Computed values

| compound | space group | case | method | result |
|---|---|---|---|---|
| BaHgO2 | R-3m | - | DFT-HSE06 | theoretical smallest direct band-gap energy E$_g$,dir 4.01 eV; theoretical band-gap energy (incl. SOC) 3.94 eV |
| Sr$_3$Nb$_2$O$_7$ | Cmcm, No. 63 | - | DFT-r2SCAN | volumetric mass density 5.55 g cm⁻³; energy relative to competing phases 11 meV atom⁻¹; cohesive energy of the solid 6.25 eV atom⁻¹; N(E$_F$) 0.22 per eV per atom |
| Mg2PdTe2 | I-42d | - | DFT-HSE06 | theoretical bandgap 0.65 eV |
| TlAg7Bi8F32 | P4/mmm | (110) surface | DFT-r2SCAN | surface energy γ 0.49 J/m2 |